Computed values

r2SCAN+rVV10 gives an I atom (bonded to H, and to Co of the surface) of intact adsorbed HI on bare CoSi2(111), ending in a Si-Co-Si trilayer (coverage 0.91 per nm²) (remark: at best metastable, as a reacted form is lower) a bond length I-H of 1.66 Å, a bond length I-Co (to the surface) of 2.60 Å and a height above the adsorbate-free surface's top heavy atom of 2.2 Å.